Calculated properties

gaseous RuOCl (name: chlorooxoruthenium) was studied in ωB97M-V without VV10//ωB97X-D3(BJ) (remark: not checked against measurements; a ground state's spin is unsure), where its mean static electronic polarizability equals 8.23 Å³.

gaseous TaF(NH2) (name: amidofluorotantalum) was studied in ωB97M-V without VV10//ωB97X-D3(BJ) (remark: not checked against measurements; a ground state's spin is unsure), where its mean static electronic polarizability equals 10.5 Å³.